Computed values

[r²SCAN] beta-Ga2O3 in C2/m, C on O's site next to interstitial H, on the O site with 3 Ga neighbours at a mean 1.91 Å, net spin 1 μB at charge 0 and 0 μB at charge -1 (remark: one charge is never the lowest (negative U); this method missed its lab check): (0/1−) defect level above the top of the valence band = 1.70 eV, (0/1−) defect level below the bottom of the conduction band = 1.32 eV
[r²SCAN] non-crystalline In–Ga–Zn oxide with [In]:[Ga]:[Zn] = 3:1:1, O atom (bonded to 2 In and 1 Ga; 2.53 Å from the defect) at an O vacancy holding one H (charge +1; as H on metal; the missing O was bonded to 2 In and 1 Ga; nearest metals Ga at 1.8 Å, In at 2.1 Å, In at 2.6 Å, In at 3.2 Å and In at 3.7 Å) (remark: not checked against measurements; a learned potential made the glass; without the cell's charged background, about 0.2 eV higher per unit of positive charge; with the core hole its sign may differ): O 1s binding energy shift in the initial-state approximation, relative to the O mean in the pristine film = 0.19 eV, defect-induced initial-state shift in the O 1s binding energy of the same atom = 0.34 eV
[HSE06] ZrSiO4 in I41/amd, vacancy of O next to a vacancy of O, charge +1, spin 1/2, about C2v symmetry: spin population summed over all O atoms = 0.27 electrons, spin population summed over all Si atoms = 0.37 electrons, spin population summed over all Zr atoms = 0.37 electrons
[PBEsol] cubic HfN in Fm3̄m, cubic, randomly distributed substitutional Cu on Hf sites, concentration 6% on the hafnium sublattice, 2.9 per 100 sites overall: crystallographic density Dx = 13.6 g/cm^3, volume change relative to the perfect crystal with the same number of lattice sites (uncertainty at least 0.5 percentage points) = -0.1 %
[HSE06] zinc-blende BN, pair made of a Si-for-B substitution and a C-for-B substitution, charge +1, spin 1/2, about Cs symmetry, nucleus: C with 3 N at 1.45 Å, part of the defect and with the most spin (remark: this charge is never the stable one): ¹³C hyperfine tensor eigenvalue with the smallest absolute value = 107 MHz, intermediate-magnitude principal value of the ¹³C hyperfine tensor = 107 MHz, largest-magnitude principal component of the carbon-13 HFC tensor = 346 MHz, core spin-polarisation contribution to the ¹³C Fermi contact term = -98.0 MHz
[r2SCAN with HSE06 band edges] ordered inverse spinel Zn₂SnO₄ in P4₁22, tetragonal, Cd-for-Zn substitution, Wyckoff position 4c, coordinated by 4 O at an average distance of 1.99 Å: only stable charge state = 0.00 e
[ωB97X-D3(BJ)] gaseous LaCl3(py), name: trichloro(pyridine)lanthanum: minimum La–Cl distance between central atom and ligand = 2.617 Å, longest center-to-ligand La–Cl distance = 2.629 Å, R_La–N = 2.584 Å, smallest Cl–La–Cl bond angle = 117 degrees, largest ∠Cl–La–Cl = 123 degrees, smallest angle between La–Cl and La–N bonds at the same La atom = 92 degrees
[HSE06 on r2SCAN geometries] a-Ga-Zn-O (cation ratio Ga:Zn = 1:5), O atom (bonded to 4 Zn; 2.81 Å from the defect) at an O vacancy (charge +2; the missing O was bonded to 5 Zn; nearest metals Zn at 2.3 Å, Zn at 2.3 Å, Zn at 2.4 Å, Zn at 2.6 Å and Zn at 2.7 Å) (remark: such values missed their lab check; a learned potential made the glass; includes a lasting rearrangement of the glass): C_Q (e²qQ/h) of ¹⁷O = -4.49 MHz
[r²SCAN] Mo in Im3̄m, cubic, ordered Os-for-Mo substitution (1 per 16 Mo sites), neutral Mo₁₅Os supercell, space group Pm-3m, uniaxial tension along [100], transverse stresses relaxed: elastic strain energy per atom under a tensile strain of 1% = 1.8 meV/atom, elastic strain energy per atom under a tensile strain of 2.5% = 11.0 meV/atom, elastic strain energy per atom under a tensile strain of 5% = 42.4 meV/atom, elastic strain energy per atom under a tensile strain of 7.5% = 89.8 meV/atom, elastic strain energy per atom under a tensile strain of 10% = 148.0 meV/atom, elastic strain energy per atom under a tensile strain of 11.2% = 179.7 meV/atom
[r²SCAN] a-In-Ga-O (cation ratio In:Ga = 1:2), O atom (bonded to 3 Ga; to 1 In and 2 Ga without the defect; 1.74 Å from the defect) at interstitial H (charge -1; as a hydroxyl; nearest metals Ga at 2.4 Å, In at 2.7 Å, Ga at 2.8 Å, Ga at 3.1 Å and Ga at 3.2 Å) (remark: such values missed their lab check; a learned potential made the glass; metals trap two of the electrons, and in HSE06 such forms are almost never as stable as charge +1; includes a lasting rearrangement of the glass): C_Q (e²qQ/h) of ¹⁷O = 4.13 MHz, η (EFG) = 0.36
[B3LYP-D4/C-PCM] fourth transition state in the aqueous cleavage of the Si-N bond of Si(NH2)2(OH)-NH2 (a cluster model of silicon nitride) by HF with H3PO4, 3 further explicit waters, etchant at 1 mol/L, its parts already together, associative path; at this point: Si-O forms: Si–N distance to the leaving group = 1.857 Å, magnitude of the imaginary wavenumber = 47 1/cm, silicon–oxygen separation along the forming bond = 3.095 Å, ∠(forming bond, bond to LG) = 68 degrees
[r²SCAN] non-crystalline In–Ga–Zn oxide with [In]:[Ga]:[Zn] = 3:2:1, In atom (with a share of the trapped electrons; neighbours O at 2.08, 2.13 and 2.18 Å; nearest metal In at 2.92 Å; 1.67 Å from the defect) at an O vacancy (charge 0; the missing O was bonded to 4 In; nearest metals In at 1.7 Å, In at 2.1 Å, In at 2.1 Å, In at 2.3 Å and Ga at 3.3 Å) (remark: such values missed their lab check, which had only other elements; a learned potential made the glass): ¹¹⁵In C_Q = -208 MHz, η (EFG) = 0.61